crystal, symmetry, functional, density of states within about 0.4 eV of the Fermi level [states/eV per atom], highest zone-centre vibration of the computed cell [cm⁻¹]
VCu₃Zn₂, P4/mmm, PBEsol, 0.526, 264.0